| compound | space group | case | theory | calculated energy gap [eV] | observed |
|---|---|---|---|---|---|
| Rb2Li2SeTe | #99 | lattice parameters set to K2Li2SeTe values | r2SCAN meta-GGA | 3.10 | - |
| Zr3PtSe8 | #164 | at 1.5 GPa | DFT-LDA | 0.00 | - |
| Ga2InAsS3 | #8 | - | HSE06 hybrid DFT | 1.54 | - |
| CaGaAlS4 | #125 | lattice parameters set to SrGaAlS4 values | r²SCAN+rVV10+SOC | 2.97 | - |
| IrPb | #63 | - | HSE06 hybrid DFT | 0.00 | - |
| Mg2Cd3S4Se | #160 | -1.5% equibiaxial strain in (10-10) | DSH | 2.74 | - |
| FeCo4 | #166 | lattice parameters set to IrCo4 values | HSE06 hybrid DFT | 0.00 | - |
| GaS | #58 | - | DD-r²SCANH | 3.01 | GaS (phase not stated): band gap 2.5 eV (indirect, bulk) |
| AgPbBr3 | #6 | - | HSE06 hybrid DFT | 3.40 | - |
| CaCdAl8O14 | #5 | +1.5% [010] uniaxial strain, lateral dimensions fixed | HISS | 6.03 | - |
| Pb6S5Se | #12 | - | HSE06 hybrid DFT | 0.88 | - |
| AuGeAs | #5 | - | TASK | 0.38 | - |
| KHgF | #129 | - | DFT-LDA | 1.38 | - |
| SrPbCl4 | #123 | lattice parameters set to BaPbCl4 values | r²SCAN-L | 3.58 | - |
| In6P3Sb2As | #12 | - | HSE06 hybrid DFT | 0.00 | - |
| CaAlPO | #186 | - | HSE06 hybrid DFT | 3.19 | - |